According to PET-MAD-S 1.6 (machine-learned potential), Bi2 Se6 Sn3 (P-31m) has a formation energy of -0.37 eV per atom. According to PET-OMat-S (machine-learned potential), Mn3 S2 Se1 (P63mc) has a formation energy of -0.47 eV per atom. At the RPA@PBEsol level, Al2 B2 Ru1 (P4/mbm) (remark: doubtful: it includes the strain energy of another functional's geometry) shows a formation energy of -0.32 eV per atom. According to DFT (PBEsol), Cu3Ni (P63/mmc) has a formation energy of 0.02 eV per atom.